Formula, Space group, Theory, Resistivity at 300 K of a square wire 8 nm wide in r2SCAN [μΩ cm]
AcPd3, Pm-3m, r2SCAN, 18.8
CsBaAu4, #191, r2SCAN, 32.3
RaIr2Si2, I4/mmm, r2SCAN, 29.5
Zr4BN3, #221, r2SCAN, 35.5
MgPd3H, Pm-3m, r2SCAN, 38.7
LaI, R-3m, r2SCAN, 42.7
Ti4C3N, #221, r2SCAN, 25.6
BaLaPt2Sb2, #164, r2SCAN, 36.4